First-principles data

- Sr₂Pd₄ZnAs₃ [#115]: r²SCAN real dielectric function ε1(633 nm) -6.3, imaginary part of the dielectric function at 633 nm 12
- LaInS₃ [#11]: HSE theoretical bandgap 2.81 eV
- Ti₂C (dititanium carbide) [#62]: r²SCAN imaginary part of the interband dielectric function at 0.5 eV 47, imaginary part of the interband dielectric function at 0.75 eV 41, imaginary part of the interband dielectric function at 1 eV 26, imaginary part of the interband dielectric function at 1.25 eV 22, imaginary part of the interband dielectric function at 1.5 eV 15, imaginary part of the interband dielectric function at 2 eV 12
- TiV3N4 [Pm-3m]: r²SCAN imaginary part of the interband dielectric function at 0.5 eV 37, imaginary part of the interband dielectric function at 0.75 eV 16, imaginary part of the interband dielectric function at 1 eV 22, imaginary part of the interband dielectric function at 1.25 eV 24, imaginary part of the interband dielectric function at 1.5 eV 32, imaginary part of the interband dielectric function at 2 eV 21
- Mg5Pt2AgIn2 [P4/mbm]: r²SCAN real dielectric function ε1(633 nm) -22, imaginary part of the dielectric function at 633 nm 13
- Na₂SrCl₄ [#63]: r2SCAN+rVV10 n-type DOS effective mass 0.76 m₀, effective conduction band density of states (300 K) 1.7e+19 cm⁻³, splitting between the lowest and second-lowest conduction bands 0.17 eV, mh* 2.6 m₀, hole density-of-states effective mass 2.8 m₀, valence band effective density of states Nv at 300 K 1.2e+20 cm⁻³
- MnGeSe₃ [#11]: r2SCAN+rVV10 elastic constant C11 109 GPa, elastic constant C12 27.1 GPa, elastic constant C13 16.3 GPa, elastic constant C22 112 GPa, elastic constant C23 16.9 GPa, elastic constant C33 43.6 GPa
- HfPdAuIn [F-43m]: r²SCAN theoretical Eg (with SOC) 0.00 eV
- C₁₂H₈CuIN₂ [#2]: HSE theoretical bandgap 2.00 eV
- Y₇RhS₅ [#63]: r²SCAN bare plasma frequency ωpl 2.64 eV, r.m.s. Fermi speed 3.71 ×10⁵ m/s, resistivity–mean free path product (ρλ) 28.6 ×10⁻¹⁶ Ω m², ωp,min 1.49 eV, highest plasma frequency ωp in any direction 3.45 eV, resistivity–mean free path product along the best axis 18.0 ×10⁻¹⁶ Ω m²
- Ti₂NbTe [#123]: r²SCAN V/N 18.3 A^3/atom
- Hf₆ON [#163]: r²SCAN Vzz at the Hf nucleus -13.4 ×10²¹ V/m², asymmetry parameter η of the Hf EFG tensor 0.32, absolute value of eQV_zz/h at the hafnium nucleus 1094 MHz, maximum hafnium nuclear quadrupole resonance (NQR) frequency 232 MHz, Vzz at the O nucleus -0.16 ×10²¹ V/m², asymmetry parameter η of the O EFG tensor 0.00
- C6H6N2S [P21/c]: r2SCAN+rVV10 K/μ 2.93, vl 3.53 km s⁻¹, transverse acoustic velocity 1.71 km s⁻¹, mean acoustic wave velocity 1.92 km s⁻¹, Debye temperature 263 K, minimal lattice thermal conductivity (k_min) 0.82 W m⁻¹ K⁻¹
- C₁₀H₁₀Cl₄I₂N₂O₂U [#12]: r2SCAN+rVV10 ⟨q_Bader⟩(Cl) -0.67 e
- La₂TeI₂ [#166]: r2SCAN+rVV10 bare plasma frequency ωpl 2.68 eV, r.m.s. Fermi speed 4.55 ×10⁵ m/s, resistivity–mean free path product (ρλ) 33.5 ×10⁻¹⁶ Ω m², ωp,min 0.22 eV, highest plasma frequency ωp in any direction 3.28 eV, resistivity–mean free path product along the best axis 22.4 ×10⁻¹⁶ Ω m²
- Bi2MnCrO6 [P1]: r2SCAN+U V/N 12.3 A^3/atom